Computed values

When SiFI3 adsorbed on Si-terminated Mo5Si3(110) is calculated with r²SCAN+rVV10//rev-vdW-DF2 (remark: the same calculation in rev-vdW-DF2 missed its lab check), the E<sub>ad</sub> (negative = bound) is -0.77 eV and the ΔE<sub>f</sub> [HF(g)/SiH<sub>4</sub>(g)/HI(g)/H<sub>2</sub>(g) reference] is -4.10 eV.
We ran DD-RSH-CAM on Rh incorporated on the Al sublattice in luzonite Ga<sub>0.75</sub>Al<sub>0.25</sub>As (P-43m, #215) (ordered phase of the alloy) (remark: a lower state may be missing; a charge may not be stable) and found that its zero-phonon line for electron capture in charge state +1 is 1.34 eV.